Computed values

| compound | symmetry | system | theory | remark | formation energy ΔE_f with the Fermi level at the center of the bandgap [eV] |
|---|---|---|---|---|---|
| Ca2LaNbO6 | Pc | La on Ca's site, site 2a at 0 0.19 0, in the growth that favours it most | r2SCAN with HSE06 band edges | further charges may be stable | -1.47 |